Simulation summary

formula	symmetry	system	functional	remark	result
gas-phase dissociative ionization e⁻ + SnCl2(OtBu) → SnCl(OtBu)⁺ + Cl + 2 e⁻	-	-	PBE0-D3(BJ)//ωB97X-D3(BJ)	not checked against measurements	thermochemical threshold energy at 0 K 10.71 eV
Si dangling bond (backed by two Si and one Ge) with added H near the interface of SiO2 on Si0.75Ge0.25(110) strained to Si	-	at a depth of 0.9 Å in the Si₀.₇₅Ge₀.₂₅ from interface 2	r2SCAN meta-GGA	one site in one model; a lower structure may be missing; the same calculation in HSE06 missed its lab check	binding energy (positive if bound) relative to interstitial H 9.5 Å into the Si0.75Ge0.25 (Fermi level at the VBM of Si0.75Ge0.25) 2.27 eV; binding energy (positive if bound) relative to interstitial H 9.5 Å into the Si0.75Ge0.25 (Fermi level at mid-gap of Si0.75Ge0.25) 2.55 eV; binding energy (positive if bound) relative to interstitial H 9.5 Å into the Si0.75Ge0.25 (Fermi level at the CBM of Si0.75Ge0.25) 2.28 eV
Al in place of one Mo atom 1.1 Å below the Si-terminated tetragonal MoSi2(112) surface	-	-	r²SCAN+rVV10 on rescaled rev-vdW-DF2 geometries	the same calculation in rev-vdW-DF2 missed its lab check on pure metals	substitution energy (Al taken from solid Al, Mo returned to solid Mo) 2.83 eV; segregation energy (from the like site 5.0 Å deep, negative if this site is favored) -0.31 eV
amorphous InGaZnO₄	-	O atom (bonded to 2 Ga and 1 Zn at 1.83 to 2.15 Å), pristine structure from quench run 2	r2SCAN meta-GGA	such values missed their lab check; a learned potential made the glass; the sign means little, as η is near 1	quadrupole coupling C_Q of ¹⁷O 4.16 MHz; field-gradient asymmetry η 0.93
interstitial hydrogen just below the Al/Rh-terminated (110) surface of RhAl	-	most favorable subsurface site in the 2.15–4.3 Å depth range for the most weakly adsorbed atom at a coverage of 10.6 H atoms per nm² (8 per supercell), the rest left on the surface	RPBE on rescaled rev-vdW-DF2 geometries	the same calculation in rev-vdW-DF2 missed its lab check on pure metals	energy relative to H on the surface 1.35 eV
Os₂LaSi₂	I4/mmm, No. 139	structure optimized with r2SCAN	HSE06 + Boltzmann transport with a constant relaxation time	the same calculation in r2SCAN missed its lab check on Hall coefficients for a constant mean free path; so anisotropic that a polycrystal's value can lie far from the mean	ordinary weak-field Hall coefficient at 295 K (negative if electron-like) (field along a) 4.36 ×10⁻¹⁰ m³/C; ordinary weak-field Hall coefficient at 295 K (negative if electron-like) (field along c) 2.94 ×10⁻¹⁰ m³/C; ordinary weak-field Hall coefficient at 295 K (negative if electron-like) (averaged over directions) 3.88 ×10⁻¹⁰ m³/C
a shorted capacitor of wurtzite AlN (0001) between Pt(111) electrodes	-	16 cation planes thick, fcc Pt strained to fit the film, abrupt single-domain model	PBEsol on r²SCAN+rVV10 geometries	the same calculation in HSE06 missed its lab check; an electrode reconstructed	electron barrier (interface that the polarization points away from) 2.98 eV; electron barrier (interface that the polarization points toward) 2.96 eV; hole barrier (interface that the polarization points away from) 1.24 eV; hole barrier (interface that the polarization points toward) 1.26 eV
w-Al₀.₆₇Sc₀.₃₃N with 6.25% Si and 2.08% compensating vacancies on the cation sublattice	-	stress-free, Al₂₈Sc₁₆Si₃N₄₈ SQS supercell, one configuration	r2SCAN meta-GGA	-	longitudinal sound speed along c at open circuit 8.67 km/s